## monoclinic TaNb2P3 in Cm, neutral H interstitial (H_i), calculated in a cell of 48 atoms
r²SCAN results
largest shift of a host atom: 0.038 Å